Formula	Symmetry	System	Method	Remark	Result
rhombohedral MgScReN$_{4}$	R3, #146	Ga on the Mg site	the study of a defect in HSE06 (with r²SCAN's lattice and size correction)	-	defect's acceptor level by HSE06, above the valence-band top 3.21 eV; defect's deepest level by HSE06, from the nearer band edge 0.64 eV; Ga's donor level below the conduction-band bottom, by HSE06 0.64 eV
Ga4SnO7	Pmn21	F on O's site	the study of a defect in HSE06 (with r²SCAN's lattice and size correction)	-	defect's acceptor level by HSE06, above the valence-band top 2.77 eV; defect's deepest level by HSE06, from the nearer band edge 1.21 eV; dopant donor level below the conduction-band bottom, by HSE06 1.21 eV
monoclinic TaS$_{2}$I$_{2}$	C2/m, #12	H interstitial	the study of a defect in HSE06 (with r²SCAN+rVV10's lattice and size correction)	-	defect's acceptor level by HSE06, above the valence-band top 0.92 eV; defect's deepest level by HSE06, from the nearer band edge 0.92 eV; formation energy of interstitial H⁺ at the valence-band top, from H2 gas, by HSE06 1.71 eV
YGaS3	Ama2	interstitial H	the study of a defect in HSE06 (on r²SCAN+rVV10's structures)	-	defect's acceptor level by HSE06, above the valence-band top 2.15 eV; defect's deepest level by HSE06, from the nearer band edge 0.70 eV; interstitial hydrogen's donor level below the conduction-band bottom, by HSE06 0.70 eV
sulvanite-type Cu$_{3}$TaSe$_{4}$	-	As on the Se site	the study of a defect in HSE06 (with r²SCAN's lattice and size correction)	-	defect's acceptor level by HSE06, above the valence-band top 0.68 eV; defect's deepest level by HSE06, from the nearer band edge 0.68 eV
tetragonal Li$_{2}$Cu$_{2}$HgZnSn$_{2}$S$_{8}$	P-4, #81	S vacancy	the study of a defect in HSE06 (with r²SCAN's lattice and size correction)	-	defect's acceptor level by HSE06, above the valence-band top 1.86 eV; distance of the anion vacancy's deepest level from a band edge, by HSE06 0.07 eV
Tb2Ge2O7	P1	F on O's site	the study of a defect in HSE06 (with r²SCAN+rVV10's lattice and size correction)	4f levels left out	defect's acceptor level by HSE06, above the valence-band top 3.35 eV; defect's deepest level by HSE06, from the nearer band edge 2.34 eV; F's donor level below the conduction-band bottom, by HSE06 2.34 eV
trigonal Mg$_{3}$W$_{4}$Se$_{4}$S$_{4}$Cl$_{6}$	P-3, #147	Cl vacancy	the study of a defect in HSE06 (with r²SCAN+rVV10's lattice and size correction)	-	defect's acceptor level by HSE06, above the valence-band top 1.54 eV; distance of the anion vacancy's deepest level from a band edge, by HSE06 0.64 eV; defect's donor level by HSE06, below the conduction-band bottom 0.64 eV
tetragonal CuIn$_{3}$P$_{2}$S$_{2}$	P-4m2, #115	P vacancy	the study of a defect in HSE06 (with r²SCAN's lattice and size correction)	-	defect's acceptor level by HSE06, above the valence-band top 0.52 eV; distance of the anion vacancy's deepest level from a band edge, by HSE06 0.52 eV; defect's donor level by HSE06, below the conduction-band bottom 0.56 eV
cubic Sr$_{6}$ZrO$_{8}$	Fm-3m, #225	As on the Zr site	the study of a defect in HSE06 (with r²SCAN's lattice and size correction)	-	defect's acceptor level by HSE06, above the valence-band top 3.18 eV; defect's deepest level by HSE06, from the nearer band edge 2.09 eV; As's donor level below the conduction-band bottom, by HSE06 2.09 eV